DFT results

Q: What does B3LYP-D4/C-PCM with no outer waters give for [Zn(HCO3)(OH)(H2O)3] dissolved in water (trigonal bipyramidal, singlet, ligand bound by 1 O, protonated at O; ligand, in any protonation state: carbonate)?
A: The highest harmonic frequency is 3831 cm^-1.

Q: What does B3LYP-D4/C-PCM with no outer waters give for aqueous [Zn(C4H5O6)(H2O)4]⁺ (octahedral, singlet, ligand bound by 1 alcohol OH and 1 carboxyl O, protonated at alcohol O, carboxyl O and coordinated alcohol O; ligand, in any protonation state: L-tartrate)?
A: The highest harmonic frequency is 3826 cm^-1.

Q: What does B3LYP-D4/C-PCM with no outer waters give for [Si(C2H5O2)(OH)3] dissolved in water (tetrahedral, singlet, ligand bound by 1 alcohol O, protonated at alcohol O; ligand, in any protonation state: ethylene glycol)?
A: The highest harmonic frequency is 3815 cm^-1.

Q: What does B3LYP-D4/C-PCM with no outer waters give for aqueous [MoO3(C6H4O2)]²⁻ (distorted trigonal bipyramidal, singlet, ligand bound by 2 phenolic O; ligand, in any protonation state: catecholate)?
A: The highest harmonic frequency is 3190 cm^-1.

Task: estimate the B3LYP-D4/C-PCM with no outer waters result for aqueous [MoO3(C2H3O2)]⁻ (tetrahedral, singlet, ligand bound by 1 carboxyl O; ligand, in any protonation state: acetate).
Answer: highest harmonic frequency 3174 cm^-1

Task: estimate the B3LYP-D4/C-PCM with no outer waters result for aqueous [Ca(H3SiO4)(H2O)6]⁺ (pentagonal bipyramidal, singlet, ligand bound by 1 O, protonated at O ×3; ligand, in any protonation state: silicate).
Answer: highest harmonic frequency 3855 cm^-1

Q: What does B3LYP-D4/C-PCM with no outer waters give for [SnCl2(OH)2]²⁻(aq) (seesaw-shaped, spin multiplicity 1)?
A: The highest harmonic frequency is 3752 cm^-1.

Q: What does B3LYP-D4/C-PCM with no outer waters give for aqueous [Fe(CH5N)(H2O)5]³⁺ (octahedral, sextet, ligand bound by 1 amine N; ligand, in any protonation state: methylamine)?
A: The highest harmonic frequency is 3802 cm^-1.

Task: estimate the B3LYP-D4/C-PCM with no outer waters result for [Ce(SO4)(OH)(H2O)6] dissolved in water (dodecahedral, doublet, ligand bound by 1 sulfuryl O; ligand, in any protonation state: sulfate).
Answer: highest harmonic frequency 3839 cm^-1

Task: estimate the B3LYP-D4/C-PCM with no outer waters result for the monocation [BaCl(H2O)7]⁺ in water solution (distorted dodecahedral, singlet).
Answer: highest harmonic frequency 3847 cm^-1

Task: estimate the B3LYP-D4/C-PCM with no outer waters result for aqueous-phase [WO2F(OH)2(H2O)]− (six-coordinate, distorted octahedral, singlet spin state).
Answer: highest harmonic frequency 3832 cm^-1

Q: What does B3LYP-D4/C-PCM with no outer waters give for [MoO2(C2H4NO2)(C2H5NO2)(OH)] dissolved in water (distorted octahedral, singlet, ligand bound by 1 amine N and 2 carboxyl O, protonated at amine N; ligand, in any protonation state: glycinate)?
A: The highest harmonic frequency is 3562 cm^-1.